1. a free-standing (101) film of 12 cation layers cut from polar orthorhombic (Pca21) Hf0.5Zr0.5O2, polar axis c, Hf and Zr in alternate planes, with 1 × (OH⁻ added on the positive face and H⁺ added on the negative face) per 37 Å² cell: one-shot HSE06 on r2SCAN+rVV10 orbitals and geometries (remark: not checked against measurements; the bare film is only metastable) E_ads per charge pair put on the faces of the bare film by taking up H2O (negative if favourable) -3.205 eV
2. freestanding ZrO2 membrane with (101) faces and 8 cation layers, derived from the polar oIII polymorph (Pca2_1), spontaneous polarization along c, positive termination takes up 1 OH⁻ and negative termination 1 H⁺, both per 37 Å²: one-shot HSE06 on r2SCAN+rVV10 orbitals and geometries (remark: not checked against measurements; the bare film is only metastable) E_ads per charge pair put on the faces of the bare film by taking up H2O (negative if favourable) -2.894 eV
3. a free-standing (011) film of 8 cation layers cut from polar orthorhombic (Pca21) HfO2, polar axis c, with 3 H2O taken up on each face and 1 × (H⁺ taken off on the positive face and H⁺ added on the negative face) per 37 Å² cell: PBEsol on r2SCAN+rVV10 geometries (remark: not checked against measurements; the bare film is only metastable) H2O adsorption energy per cell relative to the bare film (negative = favorable) -9.269 eV